Simulation summary

According to DFT (r2SCAN), MoTiC2 (R-3m, #166) has a DOS within ~0.2 eV of EF of 0.316 states/eV per atom and a Fermi-surface average of vF of 5.451 10⁵ m/s.
At the DFT-PBEsol level, L21-TiNi2Al shows a DOS within ~0.2 eV of EF of 0.855 states/eV per atom and a Fermi-surface average of vF of 3.083 10⁵ m/s.
According to DFT-PBE, Ir2P (Fm-3m, #225) has a DOS within ~0.2 eV of EF of 0.305 states/eV per atom, a Fermi-surface average of vF of 9.762 10⁵ m/s, a Drude ħω_p (rms average over x, y and z) of 7.583 eV and a (ρλ)_avg over directions of 9.356 10⁻¹⁶ Ω m².
According to DFT (r2SCAN), Ag (biaxially strained by +1.5% in the (001) plane, cell otherwise fixed) (remark: doubtful) has a DOS within ~0.2 eV of EF of 0.264 states/eV per atom.